Computed values

the reaction GeOI2(g) + e⁻ → GeOI(g) + I⁻(g) was studied in PBE0-D3(BJ)//ωB97X-D3(BJ) (remark: not checked against measurements), where its 0 K thermochemical threshold energy equals -0.88 eV.

Within B2GP-PLYP-D3(BJ)//ωB97X-D3(BJ), electron-impact cracking of AsF4 gas to AsF3⁺ + F + 2e⁻ (remark: not checked against measurements) is found to have a 0 K thermochemical threshold energy of 13.72 eV.

Within ωB97M-V//ωB97X-D3(BJ), H atom elimination from SiH3Cl upon gas-phase electron capture to leave the SiH2Cl⁻ anion (remark: not checked against measurements) is found to have a 0 K thermochemical threshold energy of 1.98 eV.

Within CCSD(T)//ωB97X-D3(BJ), the process e⁻ + InCl2(NH3) → InCl(NH3)⁻ + Cl (DEA, gas phase, product anion as loosely associated fragments) (remark: not checked against measurements) is found to have a 0 K thermochemical threshold energy of 2.04 eV.

Within ωB97M-V//ωB97X-D3(BJ), the gas-phase ion-pair formation e⁻ + FeCpH(CO)2 → FeCpH(CO)⁻ + CO⁺ + e⁻ (remark: not checked against measurements) is found to have a 0 K thermochemical threshold energy of 14.71 eV.

the gas-phase dissociative ionization e⁻ + InMe2(NH3) → InMe(NH3)⁺ + CH3 + 2 e⁻ was studied in r²SCAN-D4//ωB97X-D3(BJ) (remark: not checked against measurements), where its 0 K thermochemical threshold energy equals 7.65 eV.

Within PBE0-D3(BJ)//ωB97X-D3(BJ), O atom elimination from CrOBr3 upon gas-phase electron capture to leave the CrBr3⁻ anion (remark: not checked against measurements) is found to have a 0 K thermochemical threshold energy of -0.04 eV.

Within CCSD(T)//ωB97X-D3(BJ), the gas-phase ion-pair formation e⁻ + BF2Br → BFBr⁺ + F⁻ + e⁻ (remark: not checked against measurements) is found to have a 0 K thermochemical threshold energy of 11.52 eV.

Within ωB97M-V//ωB97X-D3(BJ), the reaction IrOCl3(g) + e⁻ → IrCl3(g) + O⁻(g) (remark: not checked against measurements; unsure, as CCSD(T) disagrees) is found to have a 0 K thermochemical threshold energy of 2.19 eV.

Within ωB97M-V//ωB97X-D3(BJ), dissociative ionization of gaseous SiHFClBr into SiHClBr + F⁺ + 2 e⁻ by electron impact (remark: not checked against measurements) is found to have a 0 K thermochemical threshold energy of 24.02 eV.

electron-impact cracking of WH2Cl3 gas to WHCl3⁺ + H + 2e⁻ was studied in CCSD(T)//ωB97X-D3(BJ) (remark: not checked against measurements; a structure keeps a stray imaginary mode), where its 0 K thermochemical threshold energy equals 10.43 eV.

the gas-phase dissociative ionization e⁻ + BCl3(py) → BCl3 + pyridine⁺ + 2 e⁻ (py: pyridine) was studied in ωB97M-V//ωB97X-D3(BJ) (remark: not checked against measurements), where its 0 K thermochemical threshold energy equals 10.25 eV.

Within r²SCAN-D4//ωB97X-D3(BJ), the gas-phase dissociative ionization e⁻ + SiH2(nBu) → SiH2 + nBu⁺ (rearranged) + 2 e⁻ (remark: not checked against measurements) is found to have a 0 K thermochemical threshold energy of 9.84 eV.

Within B2GP-PLYP-D3(BJ)//ωB97X-D3(BJ), the gas-phase ion-pair formation e⁻ + SnMe2(tBu) → SnMe2⁻ + tBu⁺ + e⁻ (remark: not checked against measurements) is found to have a 0 K thermochemical threshold energy of 7.28 eV.

Within r²SCAN-D4//ωB97X-D3(BJ), the gas-phase dissociative electron attachment e⁻ + InMe(OMe)2 → In(OMe)2 + CH3⁻ (remark: not checked against measurements) is found to have a 0 K thermochemical threshold energy of 2.38 eV.

the gas-phase dissociative ionization e⁻ + triaz → CH3CHNNNCH(CH3)2⁺ + CH3 + 2 e⁻ (parent molecule: the neutral radical of the 1,3-diisopropyltriazenido ligand) was studied in PBE0-D3(BJ)//ωB97X-D3(BJ) (remark: not checked against measurements), where its 0 K thermochemical threshold energy equals 9.22 eV.